HSE06+D3(BJ) gives triclinic Ta$_{2}$AgCl$_{12}$ (space group #2) a formation energy from the elements of -1.24 eV atom⁻¹.
DFT-LDA predicts that tetragonal Mg$_{2}$GeSiAs$_{4}$ (space group #82) (remark: doubtful) has a CBM effective mass of 0.10 m₀.
DFT-LDA gives VMoIrAu (space group Pmmm) (on the lattice of VMoIrRh) a mean density of states in a window of roughly ±0.2 eV centred on E$_{F}$ of 0.714 states/eV per atom and a ⟨v$_{F}$⟩ of 3.812 10⁵ m/s.
HSE06+D3(BJ) gives monoclinic NaNbOCl$_{4}$ (space group #5) a formation energy from the elements of -1.86 eV atom⁻¹.
r2SCAN meta-GGA predicts that tetragonal AgBGeO$_{4}$ (space group #82) (remark: without LO-TO splitting) has a highest Γ-point phonon frequency of 945 cm-1.
WC predicts that Pt3Ag2Cu (space group P-3m1) has a mean density of states in a window of roughly ±0.2 eV centred on E$_{F}$ of 0.410 states/eV per atom.
PET-OMAD-S+D3(BJ) (machine-learned potential) gives tetragonal ordered CaSe$_{0.8}$Te$_{0.2}$ (space group #87) a c$_{44}$ of 23.07 GPa, a ν (Hill average) of 0.233, a speed of sound (longitudinal, polycrystalline) of 4.769 km/s, a polycrystalline transverse sound velocity of 2.813 km/s and a θ$_{D}$ from elastic constants of 316.4 K.
EAM (force field) gives orthorhombic Ti$_{2}$AgAl$_{3}$ (space group #65) (biaxial ε$_{∥}$ = -0.75%, (010) plane) (remark: doubtful: it relaxed to a cell whose proportions differ from the given one's by over 8%) a lowest zone-center optical phonon frequency (negative if imaginary) of 97.51 cm-1.
PBEsol+U+SOC predicts that Zn4SSe2Te (space group P-4m2) has a computed lowest direct bandgap of 0.954 eV.
MACE-MPA-0 (machine-learned potential) predicts that monoclinic LaYSc$_{2}$Ge$_{2}$O$_{10}$ (space group #5) (remark: doubtful: the cell and its end members may not have kept one structure) has an alloy formation enthalpy from the C2/c parent compounds LaScGeO$_{5}$ and YScGeO$_{5}$ of -0.384 meV per atom.
DFT (PBEsol) gives tetragonal Fe$_{2}$PtPd (space group #123) (biaxial ε$_{∥}$ = +2.4%, (001) plane) a lowest zone-center optical phonon frequency (negative if imaginary) of 111.3 cm-1.
r2SCAN meta-GGA predicts that rhombohedral ordered GeS$_{1.75}$Te$_{0.25}$ (space group #160) has a c$_{33}$ of 113.1 GPa, a c$_{44}$ of 18.35 GPa, a ν (Hill average) of 0.301, a speed of sound (longitudinal, polycrystalline) of 4.494 km/s, a polycrystalline transverse sound velocity of 2.396 km/s and a θ$_{D}$ from elastic constants of 289.5 K.
PET-OMAD-S (machine-learned potential) predicts that rhombohedral Pb$_{4}$CdSTe$_{4}$ (space group #166) (biaxial ε$_{∥}$ = +0.8%, (0001) plane) has a lowest zone-center optical phonon frequency (negative if imaginary) of 30.48 cm-1.
DFT (PBEsol) gives triclinic CaMgTl$_{2}$BrCl$_{5}$ (space group #1) (at 2 GPa) a longest Ca bond length in the first coordination shell of 2.813 angstrom and a dilatation ΔV/V of -5.341 %.
r2SCAN+D3(BJ) gives monoclinic ordered Zr$_{0.5}$Ti$_{0.5}$Te$_{2}$ (space group #10) an average volume per atom of 28.8 Å^3/atom.
r2SCAN+D3(BJ) predicts that orthorhombic ordered Bi$_{2}$Te$_{1.5}$S$_{1.5}$ (space group #31) has an average volume per atom of 31.4 Å^3/atom.
vdW-DF-cx predicts that Mg3IrAu2 (space group P4/mmm) has a formation energy from the elements of -0.50 eV atom⁻¹.
DFT (PBEsol) predicts that tetragonal Ba$_{2}$AlO$_{3}$Br (space group #129) has a CBM effective mass of 0.55 m₀.
rev-vdW-DF2 predicts that trigonal Zr$_{2}$TaSiC$_{4}$ (space group #156) (remark: doubtful: it includes the strain energy of another functional's geometry) has a formation energy from the elements of -0.11 eV atom⁻¹.
r2SCAN0 gives tetragonal Ga$_{4}$SnSb$_{2}$Te (space group #121) a computed lowest direct bandgap of 1.439 eV.
optB88-vdW predicts that MgZrSiO5 (space group Cc) (remark: doubtful: it includes the strain energy of another functional's geometry) has a formation energy from the elements of -3.28 eV atom⁻¹.
BLYP predicts that tetragonal AgCu (space group #141) has an average volume per atom of 16.0 Å^3/atom.
HSE06 hybrid DFT predicts that trigonal CaVZnF$_{6}$ (space group #149) (biaxial ε$_{∥}$ = +2.4%, (0001) plane) has a lowest zone-center optical phonon frequency (negative if imaginary) of 120.7 cm-1.
r2SCAN meta-GGA predicts that tetragonal Ba$_{2}$Lu$_{2}$O$_{5}$ (space group #123) (at 4 GPa) (remark: without LO-TO splitting) has a highest Γ-point phonon frequency of 755 cm-1.